Calculated properties

Calculations on gaseous IrCp(CO)2⁻ (doublet, anion of: dicarbonyl(cyclopentadienyl)iridium) with ωB97X-D3(BJ) yield a net atomic charge of iridium in the Hirshfeld scheme of 0.00 e, a charge on the Cp moiety from Hirshfeld population analysis of -0.46 e, a minimum Hirshfeld charge on a single CO ligand of -0.28 e, a most positive Hirshfeld fragment charge of any coordinated CO of -0.26 e, an unpaired spin population on iridium from Hirshfeld analysis of 0.36 and a Hirshfeld spin population of the cyclopentadienyl (Cp) group of 0.23.
Calculations on gaseous IrCp(NH3)⁺ (doublet, cation of: ammine(cyclopentadienyl)iridium) with ωB97X-D3(BJ) yield a net atomic charge of iridium in the Hirshfeld scheme of 0.27 e, a charge on the Cp moiety from Hirshfeld population analysis of 0.35 e, a Hirshfeld charge of the ammine ligand of 0.38 e, an unpaired spin population on iridium from Hirshfeld analysis of 0.72, a Hirshfeld spin population of the cyclopentadienyl (Cp) group of 0.25 and a spin population on the ammine ligand from Hirshfeld analysis of 0.04.
With ωB97X-D3(BJ), we obtain for gaseous IrO (name: iridium monoxide) (remark: a ground state's spin is unsure) a net atomic charge of iridium in the Hirshfeld scheme of 0.25 e, a net atomic charge of oxygen in the Hirshfeld scheme of -0.25 e, an unpaired spin population on iridium from Hirshfeld analysis of 2.29 and an unpaired spin population on oxygen from Hirshfeld analysis of 0.71.
Calculations on gaseous Ir(iPr-amd)⁻ (doublet, rearranged, anion of: (N,N'-diisopropylacetamidinato)iridium) with ωB97X-D3(BJ) (remark: a ground state's spin is unsure) yield a net atomic charge of iridium in the Hirshfeld scheme of -0.40 e and an unpaired spin population on iridium from Hirshfeld analysis of 0.99.
Calculations on gaseous IrCp⁺ (doublet, cation of: (cyclopentadienyl)iridium) with ωB97X-D3(BJ) yield a net atomic charge of iridium in the Hirshfeld scheme of 0.52 e, a charge on the Cp moiety from Hirshfeld population analysis of 0.48 e, an unpaired spin population on iridium from Hirshfeld analysis of 0.74 and a Hirshfeld spin population of the cyclopentadienyl (Cp) group of 0.26.
Calculations on gaseous IrH(PF3)4 (name: hydridotetrakis(trifluorophosphine)iridium) with ωB97X-D3(BJ) yield a net atomic charge of iridium in the Hirshfeld scheme of -0.23 e, a net atomic charge of hydrogen in the Hirshfeld scheme of -0.02 e, a least positive Hirshfeld charge on one trifluorophosphine ligand of 0.05 e and a most positive Hirshfeld charge on one trifluorophosphine ligand of 0.10 e.
Calculations on gaseous Ir(Me-amd) (name: (N,N'-dimethylacetamidinato)iridium) with ωB97X-D3(BJ) yield a net atomic charge of iridium in the Hirshfeld scheme of -0.06 e and a Hirshfeld charge on the N,N'-dimethylacetamidinato ligand of 0.06 e.
With ωB97X-D3(BJ), we obtain for gaseous IrF(NH2)⁺ (triplet, cation of: amidofluoroiridium) a net atomic charge of iridium in the Hirshfeld scheme of 0.79 e, a net atomic charge of fluorine in the Hirshfeld scheme of -0.10 e, a Hirshfeld fragment charge of the amide (NH2) ligand of 0.31 e, an unpaired spin population on iridium from Hirshfeld analysis of 1.87, an unpaired spin population on fluorine from Hirshfeld analysis of 0.20 and a Hirshfeld ρ_spin(NH2) of -0.07.